MoSi2(110) surface step SiBrI(a) → SiBr(a) + I(a) (tetragonal phase, Mo/Si-terminated); rev-vdW-DF2 (remark: not checked against measurements); reaction energy with each species adsorbed separately: -0.09 eV
α-cristobalite SiO2(101) with 4.9 single silanols per nm², reaction O-InEt2* + O3 → O-InEt(OOOEt)* (oxidant's insertion; following O-H* + InEt3 → O-InEt2* + C2H6; the grafted In is bonded to one O and one OH of the surface), 1.63 nm² cell; HSE06-D3(BJ)//r²SCAN+rVV10 (remark: not checked against measurements); energy of reaction, from isolated reactants to product: -3.11 eV; energy of the product at the best site found, relative to the separated reactants: -3.31 eV
bare Al(111), reaction OMe* → O* + CH3* (ligand's decomposition on a metal; following MeOH → OMe* + H), 1.10 nm² cell; r²SCAN+rVV10 (remark: not checked against measurements); ΔrE: -1.76 eV
reaction SiH3CH3* → CH3* + SiH3* on Ni/Si-terminated NiSi(111) precovered with 1.9 (EtCp) per nm², lateral cell area: 1.54 nm²; r²SCAN+rVV10//rev-vdW-DF2 (remark: not checked against measurements); reaction energy with each species adsorbed separately: -1.29 eV
a-TiSi2O6, reaction Si-O + NH3 → Si-NH2 + H-O of one molecule with one Si-O bond, minimum over the sampled bonds of this type; PBE0-D3(BJ) on r²SCAN+rVV10 geometries (remark: the same calculation in r2SCAN+rVV10 missed its lab check on reaction energies; a learned potential made the glass; the search is unsure in glasses with a metal; includes a lasting rearrangement of the glass); reaction energy relative to the gas-phase molecule and the pristine glass (negative = exothermic): -0.81 eV
N2O* → N2* + O* on Cp-precovered Ir(111) (1.9 Cp/nm²), lateral cell area: 1.61 nm²; r²SCAN+rVV10//rev-vdW-DF2 (remark: not checked against measurements; the layer rearranges into a lower form than its reference; the layer has a lower arrangement that the search missed); reaction energy with each species adsorbed separately: -2.22 eV
Ge(110) capped by a monolayer of F, one on each topmost Ge, etch step (*Ge)(*GeF)GeF2 + Cl2(g) → (*Ge)GeClF2 + *GeClF (Cl2 breaking the Ge-Ge chain bond; once the site has reacted with 1 F2), A = 1.36 nm² per surface cell; RPBE//r²SCAN+rVV10 (remark: not checked against measurements); reaction energy referenced to the separated reactants: -1.29 eV
hydroxylated h-La2O3(0001) with 10.0 OH/nm², reaction O-H* + O-AlMeCl* → (O)2AlCl* + CH4 (later ligand exchange; following O-H* + AlMe2Cl → O-AlMeCl* + CH4; the grafted Al is bonded to one O and one OH of the surface), lateral cell area of 1.20 nm²; rev-vdW-DF2//r²SCAN+rVV10 (remark: not checked against measurements); reaction energy with products at infinite separation: 0.36 eV; reaction energy to the separated products at the best site found: -0.49 eV; reaction energy with products still adsorbed: 0.82 eV
amorphous Ta2O5 with 4.7 OH per nm², reaction O-H* + O-Zr(NMe2)3* → (O)2Zr(NMe2)2* + HNMe2 (later ligand exchange; following O-H* + Zr(NMe2)4 → O-Zr(NMe2)3* + HNMe2; the grafted Zr is bonded to two O and one OH of the surface), 1.27 nm² cell; RPBE//r²SCAN+rVV10 (remark: not checked against measurements; one patch of a glass that a learned potential made; the proton has already passed before the step; the starting fragment isn't quite the equation's); reaction energy with products at infinite separation: -0.53 eV; reaction energy with products still adsorbed: -0.30 eV; desorption energy of the gaseous product: -0.23 eV
elementary step Ni(cyclo[C(CHCH3)CHCHCHCH])* → Ni* + cyclo[C(CHCH3)CHCHCHCH]* over NiAl(100) with Al termination; rev-vdW-DF2 (remark: this method puts whole depositions too far uphill); reaction energy with each species adsorbed separately: -0.07 eV
amorphous Nb2O5, reaction Nb-O + CH3OH → Nb-OCH3 + H-O of one molecule with one Nb-O bond, at one 3.39 Å bond picked for a low transition state, with the attacked Nb bonded to 5 O, and the leaving O to 2 Nb at angles of 113° and 134° to the bond; PBE0-D3(BJ) on r²SCAN+rVV10 geometries (remark: the same calculation in r2SCAN+rVV10 missed its lab check on reaction energies; a learned potential made the glass; other bonds change too; the search is unsure in glasses with a metal; the attacked bond doesn't fully break; counted from a lower form of the glass); reaction energy relative to the gas-phase molecule and the pristine glass (negative = exothermic): -0.44 eV
a-GeSe2, reaction Ge-Se + NH3 → Ge-NH2 + H-Se of one molecule with one Ge-Se bond, single typical site: bond length 2.38 Å, Ge under attack with 4 Se neighbors, departing Se with 2 Ge neighbors and a bond angle of 80°; r²SCAN on r²SCAN+rVV10 geometries (remark: the same calculation in r2SCAN+rVV10 missed its lab check on reaction energies; a learned potential made the glass); reaction energy relative to the gas-phase molecule and the pristine glass (negative = exothermic): 1.03 eV
reaction CHC* → CH* + C* on Al-terminated D023-ZrAl3(110); rev-vdW-DF2 (remark: not checked against measurements); reaction energy with each species adsorbed separately: -0.01 eV
surface reaction Al(C2H5)3(ads) + RuCl4(ads) → Al(C2H5)3Cl(ads) + RuCl3(ads) on Al/Ru-terminated RuAl(110); optB88-vdW//rev-vdW-DF2 (remark: this method puts whole depositions too far uphill; a bond is so stretched that an adsorbate may be little more than its pieces); reaction energy with each species adsorbed separately: 1.22 eV
otherwise clean InN(10-10), reaction Ga(CH3)2* → GaCH3* + CH3* (decomposition of an adsorbed fragment; the group's CH3 moves to a surface In atom that is three or more bonds from its site, and its Ga atom bonds to a surface N atom that is two bonds from its site) at two bonded surface atoms (In-H and N-Ga(CH3)2), 1.61 nm² cell; r²SCAN+rVV10 (remark: not checked against measurements); ΔrE: -0.05 eV; energy of reaction to the product, lowest-energy site found: -0.55 eV
the reaction CH3CCC(CH3)O* → CH3CCCCH3* + O* on Co/Si-terminated CoSi2(110); RPBE//rev-vdW-DF2 (remark: not checked against measurements); reaction energy with each species adsorbed separately: -0.79 eV
elementary step CHC(O)O* + * → CO2* + CH* on Pt(111); rev-vdW-DF2 (remark: not checked against measurements); reaction energy with each species adsorbed separately: -1.06 eV
4H-SiC(0001) with a single hydrogen atom chemisorbed on each first-layer Si atom, etch step (*C)2SiF2 + HF(g) + H2O(g) → (*C)SiF3 + *CH + H2O(g) (HF breaking the Si-C back bond, with H2O as the proton's relay; once the site has reacted with 1 HF), 0.98 nm² slab model; RPBE//r²SCAN+rVV10 (remark: not checked against measurements; on the hexagonally stacked one of this polytype's two terraces); energy of reaction for the most favourable site examined, with reactants and products at infinite separation: -0.50 eV
cleavage of adsorbed N2H4 into 2 surface-bound NH2 fragments on the (10-15) surface of ruthenium already carrying 1.8 acetylacetonate groups per square nanometer, 1.69 nm² cell, acac: acetylacetonate; rev-vdW-DF2 (remark: not checked against measurements); reaction energy with each species adsorbed separately: -2.11 eV
adsorbed CH3NC(CH)N → adsorbed CH3NCCH + adsorbed N on θ-CuAl2(101) with Al/Cu termination; rev-vdW-DF2 (remark: not checked against measurements; the surface itself rearranges); reaction energy with each species adsorbed separately: 0.53 eV
bare cubic TaN(100), distorted, etch step *NH2 + *NH → *N + NH3(g) (NH3 forming from NH2 and a neighbouring NH; once the site has reacted with 3 HCl), 1.54 nm² cell; r²SCAN+rVV10 (remark: not checked against measurements; other bonds change too; the ideal slab's distortion is peculiar to this cell; the initial surface may have a lower form; the reference surface relaxed to a lower form); ΔE_rxn (to separated products): 1.70 eV; ΔE_rxn (to adsorbed products): -0.35 eV
Si2H6(ads) → SiH3SiH2(ads) + H(ads) on Mo(321) at a Si precoverage of 5.4 nm⁻², lateral cell area: 1.11 nm²; RPBE//rev-vdW-DF2 (remark: not checked against measurements; an adsorbate has partly split; it may split as it lands; a bond is so stretched that an adsorbate may be little more than its pieces); reaction energy with each species adsorbed separately: -0.69 eV
decomposition of SiH3Cl* into SiH2Cl* and H* over Si-terminated C54 TiSi2(111) with N(CH3)2 preadsorbed at 3.7 × 10¹⁴ cm⁻², lateral cell area: 1.36 nm²; r²SCAN+rVV10//rev-vdW-DF2 (remark: not checked against measurements; an adsorbed state may be short-lived; it may split as it lands; the layer rearranges into a higher form than its reference, and a lower one may exist); reaction energy with each species adsorbed separately: -0.17 eV
amorphous SiOCN with 11% H (modelled as Si40O40N18C10H14), reaction Si-C + HCl → Si-Cl + H-C of one molecule with one Si-C bond, at one 1.88 Å bond picked as typical, with the attacked Si bonded to 2 O and 2 C, and the leaving C to 2 H and 2 Si at angles of 106°, 107° and 120° to the bond; PBE0-D3(BJ) on r²SCAN+rVV10 geometries (remark: the same calculation in r2SCAN+rVV10 missed its lab check on reaction energies; the glass is a bond-switching model); reaction energy relative to the gas-phase molecule and the pristine glass (negative = exothermic): -0.11 eV
a-GeS2, reaction S-S + H2O → S-OH + H-S of one molecule with one S-S bond, scissile homonuclear S–S bond of 2.06 Å, picked for low TS energy, attacked S bound to 1 S and 1 Ge, leaving S bound to 1 S and 1 Ge at an angle of 106° to the bond; rev-vdW-DF2 on r²SCAN+rVV10 geometries (remark: the same calculation in r2SCAN+rVV10 missed its lab check on reaction energies; a learned potential made the glass); reaction energy relative to the gas-phase molecule and the pristine glass (negative = exothermic): 0.80 eV
hydroxylated HfO2 (monoclinic) (-111), 2.3 terminal + 2.3 bridging OH/nm^2, reaction O-H* + WCl5 → O-WCl4* + HCl (first ligand exchange), lateral cell area of 1.31 nm²; HSE06-D3(BJ)//r²SCAN+rVV10 (remark: not checked against measurements); net reaction energy including product desorption, from separated reactants to separated products: -2.62 eV; energy change from separated reactants to products still adsorbed on the surface: -3.31 eV; desorption energy of the gaseous product: 0.69 eV
PH3* → PH2* + H* on the Al-terminated Ni2Al3(10-11) surface; rev-vdW-DF2 (remark: not checked against measurements); reaction energy with each species adsorbed separately: -1.14 eV
Pd(111) at a terrace loading of 3.8 F/nm², etch step *PdF + *F → PdF2(g) (the Pd is an adatom, and takes F from the terrace), A = 1.05 nm² per surface cell; RPBE//r²SCAN+rVV10 (remark: not checked against measurements; its electronic state is in doubt; the open-shell product is less sure); ΔE_rxn (to separated products): 0.91 eV; product desorption energy: 1.78 eV; negative of the adsorption energy of the gaseous product in its most stable adsorbed form found: 1.84 eV
OSG network (SiCOH) of composition Si32C16O48H32 whose bridging units are 25% CH2, reaction Si-C + CH3OH → Si-OCH3 + H-C of one molecule with one Si-C bond, one bond selected for low E_product, r = 1.84 Å, θ(Si–C–X) = 106°/111°/117°, nearest neighbors of attacked Si: 3 O and 1 C, of leaving C: 2 H and 2 Si; r²SCAN on r²SCAN+rVV10 geometries (remark: the same calculation in r2SCAN+rVV10 missed its lab check on reaction energies; the glass is a bond-switching model); reaction energy relative to the gas-phase molecule and the pristine glass (negative = exothermic): -1.00 eV
the reaction HfHCpCl* → HfH(Cp)* + Cl* on Hf/N-terminated HfN(100); optB88-vdW//rev-vdW-DF2 (remark: this method puts whole depositions too far uphill); reaction energy with each species adsorbed separately: 0.47 eV
a-SnO2, reaction Sn-O + NH3 → Sn-NH2 + H-O of one molecule with one Sn-O bond, attack on the Sn of an SnO6 unit at one 2.01 Å bond chosen for a low saddle point, leaving O shared by 3 Sn at 132° and 138° to that bond; r²SCAN+rVV10 (remark: this method missed its lab check on reaction energies; a learned potential made the glass; other bonds change too; the search is unsure in glasses with a metal; the attacked bond doesn't fully break); reaction energy relative to the gas-phase molecule and the pristine glass (negative = exothermic): -0.41 eV
reaction Al(N(CH3)2)2(iPr-amd)* → Al(N(CH3)2)(iPr-amd)* + N(CH3)2* on Al/Cu-terminated η2-CuAl(001) (axes b < c < a), iPr-amd: N,N'-diisopropylacetamidinate; r²SCAN+rVV10//rev-vdW-DF2 (remark: this method puts whole depositions too far uphill); reaction energy with each species adsorbed separately: 0.01 eV